Task: estimate the HSE06 result for a neutral Sc vacancy (next to 1 Rh, 3 Sc and 12 Zn) in Sc3RhZn8 (Cm) (36-atom cell).
Answer: density of states within about 0.4 eV of the Fermi level 0.345 states/eV per atom

Task: estimate the HSE06 result for the Nb_{Ta} defect in TaPt2Ni (#59) (1 out of 8).
Answer: density of states within about 0.4 eV of the Fermi level 0.353 states/eV per atom

Q: What does HSE06 give for MgNi5As2 (#12)?
A: The density of states within about 0.4 eV of the Fermi level is 0.392 states/eV per atom.

Q: What does r2SCAN give for Fe2Co5Ni2Pd3 (#12)?
A: The density of states within about 0.4 eV of the Fermi level is 0.748 states/eV per atom, the spin polarisation near the Fermi level is -67.57 % and the largest spin moment on one atom is 3.192 μB.

Q: What does r2SCAN give for the Hg_{Ga} defect in Ta2Fe3Ga (#194) (1 out of 6)?
A: The density of states within about 0.4 eV of the Fermi level is 0.706 states/eV per atom, the spin polarisation near the Fermi level is 40.86 %, the net spin moment of the cell is 30.49 μB and the largest spin moment on one atom is 2.120 μB.

Task: estimate the HSE06 result for a neutral Ge vacancy (site 3 of 3) in SnGe7 (R3) (32-atom cell).
Answer: density of states within about 0.4 eV of the Fermi level 0.191 states/eV per atom

Task: estimate the PBEsol result for LaY5As6 (#12).
Answer: density of states within about 0.4 eV of the Fermi level 0.139 states/eV per atom

Q: What does HSE03 give for ScIn2S4 (#74)?
A: The density of states within about 0.4 eV of the Fermi level is 0.364 states/eV per atom.

Q: What does vdW-DF-C09 give for the V_{Ag}⁰ defect (next to 9 Ag and 3 Au) in AuAg3 (#12) (simulation box of 36 atoms)?
A: The density of states within about 0.4 eV of the Fermi level is 0.269 states/eV per atom.

Q: What does PBEsol give for the Fe_{V} defect (next to 2 Al, 6 Cr and 6 V) in V6Cr5Al (#71) (16.7% Fe doping)?
A: The density of states within about 0.4 eV of the Fermi level is 0.848 states/eV per atom.

Task: estimate the PBEsol result for the Si_{Ge}⁰ defect (site 5 of 5) in Sn4SiGe5 (#8) (simulation box of 30 atoms).
Answer: density of states within about 0.4 eV of the Fermi level 0.104 states/eV per atom

Task: estimate the BEEF-vdW result for Au3Ag12In (#123).
Answer: density of states within about 0.4 eV of the Fermi level 0.276 states/eV per atom

Task: estimate the rVV10 result for Ti2Mo2S5Te3 (#156).
Answer: density of states within about 0.4 eV of the Fermi level 0.512 states/eV per atom

Task: estimate the r2SCAN+rVV10 result for the Zr_{Ta} defect (site 1 of 2) in 6R-TaSe2 (1 out of 8) (remark: doubtful: the cells may differ in a second way, such as a distortion that only some of them made, so their differences needn't come from the stated change).
Answer: density of states within about 0.4 eV of the Fermi level 0.460 states/eV per atom

Q: What does r2SCAN give for a neutral Mg vacancy (site 3 of 4) in Ca3Mg7Ag4 (C2/m) (42-atom cell)?
A: The density of states within about 0.4 eV of the Fermi level is 0.491 states/eV per atom.

Q: What does PBEsol give for a neutral Ga vacancy in Y3Zn2Ga (P-3m1) (36-atom cell)?
A: The density of states within about 0.4 eV of the Fermi level is 0.845 states/eV per atom.

Task: estimate the PBEsol result for As substituting for Si in Lu5Si3 (P63/mcm) (8.33% As).
Answer: density of states within about 0.4 eV of the Fermi level 0.550 states/eV per atom

Q: What does r2SCAN+D3(BJ)-ATM+SOC give for the Sn_{Si} defect in Ta5B2Si (#69) (1 out of 4)?
A: The density of states within about 0.4 eV of the Fermi level is 0.314 states/eV per atom.

Q: What does HSE06 give for the W_{Mo} defect (next to 7 Mo, 6 Nb and 1 V) in NbVMo3 (#15) (1 out of 18)?
A: The density of states within about 0.4 eV of the Fermi level is 0.497 states/eV per atom.

Q: What does PBEsol give for a neutral Ga vacancy in VCuGa2 (P4/mmm) (32-atom cell)?
A: The density of states within about 0.4 eV of the Fermi level is 0.472 states/eV per atom.

Task: estimate the PBEsol result for Nb4CoAs (#124).
Answer: density of states within about 0.4 eV of the Fermi level 0.835 states/eV per atom

Q: What does mBEEF give for the Au_{Ni} defect in Pd3NiGa4 (#146) (1 out of 4)?
A: The density of states within about 0.4 eV of the Fermi level is 0.253 states/eV per atom.

Task: estimate the PBEsol+D3(BJ) result for orthorhombic Cu2GeSe3.
Answer: density of states within about 0.4 eV of the Fermi level 0.214 states/eV per atom

Q: What does HSE06 give for the Ru_{Pt} defect (site 2 of 4) in TiPt4Ni3Si8 (#6) (1 out of 8)?
A: The density of states within about 0.4 eV of the Fermi level is 0.276 states/eV per atom.